C2Cl4N3P (Cmcm), uniaxial strain ε = -3% along [001]; DD-r2SCANH; theoretical E_gap 6.86 eV
Ge7Si4C3 (R3m); r²SCAN; average volume per atom 17.2 Å³/atom
Mn3Sn (Fm-3m); GGA-PBEsol (remark: not the ground state); total magnetic moment per atom 1.73 Bohr magnetons per atom
Mg2WO5 (Cmcm); GGA-PBEsol; theoretical smallest direct gap 2.805 eV
Pb3GeHg2Te6 (Cmmm); r²SCAN; mass per unit volume 8.201 g cm⁻³; mean distance to the closest neighbouring atom 3.075 Å; unit-cell edge length a 6.326 Å; cell parameter along the b axis 18.78 Å; unit-cell edge length c 6.343 Å; ⟨dNN⟩ (Ge site, 6-fold coordination) 3.099 Å
YRu3AlAs (P-6m2); PET-OMat-S (machine-learned potential); average volume per atom 17.0 Å³/atom
CoAlGe (P4/nmm); MACE-MPA-0 (machine-learned potential) (remark: without LO-TO splitting); top zone-centre optical mode 327 1/cm
Ba4Hf3O10 (I4/mmm); MACE-MPA-0 (machine-learned potential); Voigt–Reuss–Hill shear modulus 74.95 GPa; isotropic Young's modulus in the Voigt–Reuss–Hill (VRH) scheme 189.7 GPa; elastic stiffness constant C11 257.2 GPa; elastic stiffness constant C12 73.03 GPa; elastic stiffness constant C13 78.66 GPa; elastic stiffness constant C33 239.7 GPa
C6H11NSe5 (P1), 4 GPa; rVV10 (remark: doubtful); harmonic average of the effective mass of holes over crystal directions 1.905 m_0
Mg3Cd3S4Se2 (P3m1), +3% (0001) biaxial strain; r²SCAN; average volume per atom 25.9 Å³/atom
Nb5W2 (R-3m); HSE06; average volume per atom 17.2 Å³/atom
Ba2BiAsO6 (R-3), with the lattice vectors of Ba2BiSbO6; HSE06 (remark: doubtful); effective mass of electrons 0.30 m_0
MnPd5 (Amm2), uniaxial strain ε = +0.75% along [100]; GGA-PBEsol; density of states within about 0.4 eV of the Fermi energy 1.288 states/eV per atom; E(ε) − E(0) 0.494 meV per atom; uniaxial stress σ (positive in tension) 1.461 GPa
NiGeO3 (R32), R32 configuration, 88% heteroatomic pairs; PET-OMat-S (machine-learned potential) (remark: not the ground state); isotropic aggregate VS 4.057 km/s; elastic-constant Debye temperature TD 628.1 K
NbSi6C3Ge4 (R3m); r²SCAN; average volume per atom 16.6 Å³/atom
Cd2SnS2Te (P3m1), with the lattice vectors of Pb2SnS2Te; HSE06 (remark: doubtful: a control may not isolate what it is meant to, or may not be quite as described); theoretical E_gap 0.52 eV
NiAu8 (I4/mmm), +1% uniaxial strain along [100]; r²SCAN; unit-cell edge length c 3.989 Å; mass per unit volume 17.90 g cm⁻³; mean distance to the closest neighbouring atom 2.818 Å; minimum first-shell distance around Au 2.795 Å; maximum first-shell Au–neighbour separation r_max 3.014 Å; mean strain normal to the load axis -0.428 %
NiAuSn4 (P4/mmm); PET-OMat-S (machine-learned potential); average volume per atom 23.5 Å³/atom
CSi4 (Imm2), +4.5% (001) biaxial strain; r²SCAN; theoretical E_gap 0.00 eV; vs lab value: Si0.8C0.2 (alloy, amorphous): band gap 2.0 eV (film, plasma-deposited from SiH4 and C2H4)
Mg6Zn3HgS2Te8 (Cm), +2% (100) biaxial strain; r²SCAN; theoretical smallest direct gap 1.292 eV
Ag3Sn (P6_3/mmc), biaxially strained by +1.6% in the (10-10) plane, cell otherwise fixed; LDA (remark: doubtful); density of states within about 0.2 eV of the Fermi energy 0.280 states/eV per atom
calcium peroxide (Fm-3m); HSE06 (remark: doubtful: a missing or small moment may come from starting with too little spin, or none); density of states within about 0.2 eV of the Fermi energy 1.660 states/eV per atom; average Fermi velocity 2.725 10⁵ m/s
In2Al3As3Sb2 (Imm2); SCAN; theoretical E_gap 0.57 eV
Hf3AuN (Pm-3m), +2% biaxial strain in the (110) plane; OFR2; average volume per atom 16.9 Å³/atom
Sr4CuAuAs2 (P4/mmm), P4/mmm configuration, 67% heteroatomic pairs; r²SCAN; average volume per atom 27.3 Å³/atom
Pb2Hg3SSe4 (R3m); GGA-PBEsol (remark: doubtful: the cells may differ in a second way, such as a distortion that only some of them made, so their differences needn't come from the stated change); theoretical E_gap 0.34 eV
MoWCo4Ni2 (Cmmm), +1.2% (010) biaxial strain; EAM (force field) (remark: doubtful: it relaxed to a cell whose proportions differ from the given one's by over 8%); E(ε) − E(0) 1.413 meV per atom; average in-plane stress (tensile positive) 1.417 GPa
Pb7SSe4Te2 (R-3m), uniaxial strain ε = +1.6% along [11-20]; PET-OMat-S (machine-learned potential); E(ε) − E(0) 1.031 meV per atom; uniaxial stress σ (positive in tension) 0.680 GPa
ZrSeS (P-4m2), uniaxial strain ε = -0.5% along [100]; GGA-PBEsol; average volume per atom 23.8 Å³/atom
Nb2Ni (Fmmm), Fmm2 configuration; optPBE-vdW; density of states within about 0.4 eV of the Fermi energy 0.901 states/eV per atom; energy relative to the ordered Fmmm structure 0.000 meV per atom
Co4PtNi (Pmm2); GGA-PBEsol; density of states within about 0.2 eV of the Fermi energy 1.055 states/eV per atom; electron spin polarization in an energy window around EF -66.16 %; largest on-site spin moment 1.765 μB
Ta3WTi2C6 (P-3m1), uniaxial strain ε = +1% along [11-20]; GGA-PBEsol; density of states within about 0.4 eV of the Fermi energy 0.327 states/eV per atom; E(ε) − E(0) 1.653 meV per atom; uniaxial stress σ (positive in tension) 4.853 GPa